{"formula": "Ga1 In1 S3", "sg": "Cm", "xc": "DFT (PBE)", "conduction-band effective mass [m_0]": 0.22}
{"formula": "Ge1 O4 Si1", "sg": "Pmn2₁", "case": "(100)-oriented surface, 6.9 Å thick layer", "xc": "PBE0@PBE", "CBM depth below vacuum [eV]": 4.78}